First-principles data

The fluorine interstitial in Al2AsP [P-4m2, tetragonal] was studied in r2SCAN, against HSE06's band edges, where its EC − ED equals 1.54 eV, its defect acceptor level above the valence band edge equals 0.38 eV and its deepest defect level measured from the nearest band edge equals 0.38 eV.

A native arsenic interstitial in CdBeGe2As4 [I-4, tetragonal] was studied in r2SCAN, against HSE06's band edges, where its EC − ED equals 0.17 eV, its defect acceptor level above the valence band edge equals 0.85 eV and its deepest defect level measured from the nearest band edge equals 0.17 eV.

The oxygen interstitial in Cd4MgSe5 [I-4, tetragonal] was studied in r2SCAN+rVV10, against HSE06's band edges, where its EC − ED equals 1.70 eV, its defect acceptor level above the valence band edge equals 1.54 eV and its deepest defect level measured from the nearest band edge equals 0.40 eV.

Within a hydrogen-like model (on r2SCAN's band mass), interstitial Cu in MgHgSi2P4 [I-4] (remark: a hydrogen-like estimate) is found to have an EC − ED of 0.03 eV and a deepest defect level measured from the nearest band edge of 0.03 eV.

Ga on Zr's site in Zr3TiO8 [I-42m] was studied in r2SCAN, against HSE06's band edges, where its EC − ED equals 4.11 eV, its defect acceptor level above the valence band edge equals 1.02 eV, its deepest defect level measured from the nearest band edge equals 1.02 eV, its peak emission energy Eem of the defect equals 3.09 eV and its classical capture barrier height in the configuration coordinate diagram equals 2.03 eV.

The arsenic interstitial in Bi2Sr2Se5 [P-3m1, trigonal] was studied in r2SCAN+rVV10, against HSE06's band edges, where its EC − ED equals 0.25 eV, its defect acceptor level above the valence band edge equals 0.99 eV and its deepest defect level measured from the nearest band edge equals 0.48 eV.

Interstitial Co in Sc2Mo3O12 [Pbcn] was studied in r2SCAN, against HSE06's band edges, where its EC − ED equals 0.55 eV, its defect acceptor level above the valence band edge equals 5.07 eV and its deepest defect level measured from the nearest band edge equals 1.55 eV.

Interstitial Li in CdSnAsP [I212121] was studied in a hydrogen-like model (on r2SCAN+rVV10's band mass) (remark: a hydrogen-like estimate), where its EC − ED equals 0.00 eV and its deepest defect level measured from the nearest band edge equals 0.00 eV.

Within r2SCAN, against HSE06's band edges, Rh on Zr's site in HfZrO4 [P21/c] is found to have an EC − ED of 4.11 eV, a defect acceptor level above the valence band edge of 1.86 eV and a deepest defect level measured from the nearest band edge of 1.86 eV.

Within r2SCAN, against HSE06's band edges, interstitial Ni in Cu2GaAlS4 [I-4] is found to have an EC − ED of 1.87 eV and a deepest defect level measured from the nearest band edge of 0.74 eV.

Within r2SCAN+rVV10, against HSE06's band edges, a palladium-for-indium substitution in In2Ag2Se3S [C2, monoclinic] is found to have an EC − ED of 0.93 eV, a defect acceptor level above the valence band edge of 0.84 eV and a deepest defect level measured from the nearest band edge of 0.33 eV.

Within r2SCAN+rVV10, against HSE06's band edges, the nickel interstitial in zinc telluride [P6_422, hexagonal] is found to have an EC − ED of 1.04 eV and a deepest defect level measured from the nearest band edge of 0.39 eV.

Within r2SCAN, against HSE06's band edges, a silver-for-cadmium substitution in ZnCdSi2P4 [I-4, tetragonal] is found to have an EC − ED of 1.93 eV, a deepest defect level measured from the nearest band edge of 0.63 eV, a defect acceptor level above the valence band edge of 0.63 eV, a classical capture barrier height in the configuration coordinate diagram of 3.78 eV and an E_peak of the acceptor emission of 1.38 eV.

Within r2SCAN, against HSE06's band edges, a missing titanium atom in TiSc2O5 [Cmc2_1, orthorhombic] is found to have an EC − ED of 3.70 eV, a defect acceptor level above the valence band edge of 1.62 eV and a deepest defect level measured from the nearest band edge of 2.37 eV.

Within a hydrogen-like model (on r2SCAN's band mass), the copper interstitial in In4ZnP4S [R3m, rhombohedral] (remark: a hydrogen-like estimate) is found to have an EC − ED of 0.01 eV and a deepest defect level measured from the nearest band edge of 0.01 eV.

A native copper interstitial in Nb8Cu2O21 [C2/m, monoclinic] was studied in r2SCAN, against HSE06's band edges, where its EC − ED equals 0.19 eV and its deepest defect level measured from the nearest band edge equals 0.22 eV.

Interstitial Al in In2Si2O7 [C2/m] was studied in a hydrogen-like model (on r2SCAN's band mass) (remark: a hydrogen-like estimate), where its EC − ED equals 0.07 eV.

Within r2SCAN+rVV10, against HSE06's band edges, Pd on In's site in CuAu-I ordered InGaAs2 [P-4m2] is found to have an EC − ED of 0.59 eV, a defect acceptor level above the valence band edge of 0.56 eV and a deepest defect level measured from the nearest band edge of 0.14 eV.

Within r2SCAN+rVV10, against HSE06's band edges, Mo on As's site in (NO2)AsF6 [C2/m] is found to have an EC − ED of 2.19 eV, a defect acceptor level above the valence band edge of 5.53 eV and a deepest defect level measured from the nearest band edge of 2.19 eV.

Within r2SCAN, against HSE06's band edges, the magnesium interstitial in wurtz-stannite CdCu2SiSe4 is found to have an EC − ED of 0.01 eV and a deepest defect level measured from the nearest band edge of 0.16 eV.

Within r2SCAN, against HSE06's band edges, the carbon interstitial in MoBi14O24 [P1, triclinic] is found to have an EC − ED of 1.05 eV and a deepest defect level measured from the nearest band edge of 1.31 eV.

Within a hydrogen-like model (on r2SCAN's band mass), the copper interstitial in palladium diselenide [C2/c, monoclinic] (remark: a hydrogen-like estimate) is found to have an EC − ED of 0.01 eV and a deepest defect level measured from the nearest band edge of 0.01 eV.

The sodium interstitial in PrTeI [Pmmn, orthorhombic] was studied in r2SCAN+rVV10, against HSE06's band edges (remark: 4f levels left out), where its EC − ED equals 0.07 eV and its deepest defect level measured from the nearest band edge equals 0.07 eV.

Ta on Si's site in Zn2SiO4 [Pbca] was studied in r2SCAN, against HSE06's band edges, where its EC − ED equals 0.09 eV and its deepest defect level measured from the nearest band edge equals 0.09 eV.

Hg on Ga's site in Ag2Ga2SeS3 [C2] was studied in r2SCAN, against HSE06's band edges, where its EC − ED equals 1.81 eV, its defect acceptor level above the valence band edge equals 0.22 eV and its deepest defect level measured from the nearest band edge equals 0.22 eV.

A ruthenium-for-copper substitution in Ga2Cu2Te3S [C2, monoclinic] was studied in r2SCAN+rVV10, against HSE06's band edges, where its EC − ED equals 0.83 eV, its defect acceptor level above the valence band edge equals 0.65 eV, its deepest defect level measured from the nearest band edge equals 0.65 eV, its peak emission energy Eem of the defect equals 0.61 eV and its classical capture barrier height in the configuration coordinate diagram equals 0.44 eV.

The copper interstitial in wolframite-type magnesium molybdate [P2/c, monoclinic] was studied in r2SCAN, against HSE06's band edges, where its EC − ED equals 0.66 eV and its deepest defect level measured from the nearest band edge equals 1.45 eV.

Within r2SCAN, against HSE06's band edges, a cobalt-for-aluminum substitution in Rh2O3(II)-type alumina is found to have an EC − ED of 5.93 eV, a defect acceptor level above the valence band edge of 3.71 eV and a deepest defect level measured from the nearest band edge of 3.71 eV.

Within r2SCAN+rVV10, against HSE06's band edges, a phosphorus-for-tellurium substitution in BeCd4Te5 [I-4, tetragonal] is found to have an EC − ED of 1.97 eV.

The silver interstitial in magnesium orthogermanate [Fd-3m, cubic] was studied in r2SCAN, against HSE06's band edges, where its EC − ED equals 1.81 eV, its defect acceptor level above the valence band edge equals 3.97 eV and its deepest defect level measured from the nearest band edge equals 1.81 eV.

Within r2SCAN, against HSE06's band edges, an iridium-for-silicon substitution in CdMgSi2P4 [I-4, tetragonal] is found to have an EC − ED of 0.96 eV, a defect acceptor level above the valence band edge of 1.62 eV, a deepest defect level measured from the nearest band edge of 0.96 eV, a peak emission energy Eem of the defect of 0.94 eV and a classical capture barrier height in the configuration coordinate diagram of 1.04 eV.

Within r2SCAN, against HSE06's band edges, Fe on Ge's site in GaGeO3 [P-31m] is found to have an EC − ED of 3.24 eV, a defect acceptor level above the valence band edge of 1.86 eV, a deepest defect level measured from the nearest band edge of 1.86 eV, a peak emission energy Eem of the defect of 1.27 eV and a classical capture barrier height in the configuration coordinate diagram of 0.51 eV.